Simulation summary

Formula & Symmetry & System & Functional & Remark & Result \\
\hline
VTaC$_{2}$ & P4mm, tetragonal & - & r2SCAN & - & cell parameter a 3.064 angstrom; cell length c 13.02 angstrom \\
CsRbO$_{2}$Cl(010) slab & Cm, monoclinic & 9.7 Å thick layer & PBEsol & - & work function φ 3.95 eV \\
Ca$_{2}$AgGa$_{3}$Ge$_{4}$ & C222, orthorhombic & point defect Li$_\text{Ga}$ (4-fold site), on 1 of 9 sublattice sites & MACE-MPA-0 (machine-learned potential) & doubtful & substitutional energy -1.00 eV \\
BaRuIrGe$_{2}$ & I$\bar{4}$m2, tetragonal & neutral point defect V$_\text{Ge}$, 25-atom supercell, elemental reference states & MACE-MPA-0 (machine-learned potential) & - & E$_{f}$ 3.02 eV \\
SrAuAg & Pnma, orthorhombic & - & HSE06 & - & calculated energy band gap 0.00 eV \\
TaNb2W6Al3 & Immm & - & r2SCAN & - & density of states N(E) averaged over approximately E$_{F}$ ± 0.4 eV 0.866 states/eV per atom; Hill shear modulus 50.25 GPa; VRH-averaged elastic modulus E 140.3 GPa; frequency of the highest optical mode at Γ in the computed cell 321.4 cm^-1; Poisson's ratio ν$_{H}$ in the Hill approximation 0.396; polycrystalline longitudinal elastic wave velocity v$_{l}$ 4.663 km s⁻¹ \\
Mn$_{2}$Fe$_{5}$Co & I4/mmm, tetragonal & point defect Au$_\text{Co}$, on 1 of 4 sublattice sites & r2SCAN & - & density of states N(E) averaged over approximately E$_{F}$ ± 0.4 eV 0.751 states/eV per atom; degree of spin polarisation around E$_{F}$ -50.93 %; net μ$_{spin}$ per cell 86.72 μ_B; largest atomic spin magnetic moment 3.500 μ_B \\
Mg$_{7}$In$_{2}$Ga & P3m1, trigonal & neutral point defect V$_\text{Ga}$, cell size N$_{atoms}$ = 70 & BEEF-vdW & - & density of states N(E) averaged over approximately E$_{F}$ ± 0.4 eV 0.374 states/eV per atom \\
Ca$_{2}$Cu$_{4}$AlGe$_{3}$ & P$\bar{4}$m2, tetragonal & neutral point defect Al$_\text{Cu}$ (site 3 of 3), cell size N$_{atoms}$ = 30 & r2SCAN & doubtful & density of states N(E) averaged over approximately E$_{F}$ ± 0.4 eV 0.325 states/eV per atom \\
Sr$_{2}$AlNbO$_{6}$ & Fm$\bar{3}$m, cubic & point defect Ta$_\text{Nb}$, on 1 of 4 sublattice sites & r2SCAN & - & substitutional energy -0.75 eV \\
ordered W$_{0.5}$Mo$_{0.5}$STe & Pm, monoclinic & nanosheet, 1L & rev-vdW-DF2 & doubtful & ionization energy 6.03 eV \\
YTaIr$_{2}$Sb$_{2}$ & Pmn2$_{1}$, orthorhombic & - & PBEsol & - & lowest Γ-point phonon frequency excluding acoustic modes (imaginary reported as negative) 73.10 cm^-1 \\
TiAgCu4 & F-43m & Li substituting for Cu, 1 in 16 & HSE06 & - & density of states N(E) averaged over approximately E$_{F}$ ± 0.4 eV 0.414 states/eV per atom \\
ordered In$_{4.5}$Ga$_{0.5}$Sn & P4/mmm, tetragonal & neutral point defect Ga$_\text{In}$ (site 3 of 4), 24-atom supercell, elemental reference states & r2SCAN & doubtful: it includes the strain energy of another functional's geometry & E$_{f}$ 0.16 eV \\
Rh2Al3 & P-3m1 & (10-10) surface, 10.8 Å film & HSE06 & doubtful: it includes the strain energy of another functional's geometry & surface energy σ 2.01 J/m² \\
ordered Ta$_{0.5}$Nb$_{0.5}$Mo(110) slab & P4/mmm, tetragonal & 4.5 Å thick layer & PBEsol & - & work function φ 4.55 eV \\